Simulation summary

* gas-phase addition of N$_2$H$_4$ to W((CH$_3$)$_3$CN)2(N(CH$_3$)$_2$)2 giving W((CH$_3$)$_3$CNH)((CH$_3$)$_3$CN)(N(CH$_3$)$_2$)2(NH$_2$NH): ωB97X-D3(BJ) Hirshfeld charge on the W in the first reactant 0.65 e, H-N distance (reacting bond in the second reactant) 1.02 Å, H-N Mayer bond order (reacting bond in the second reactant) 0.99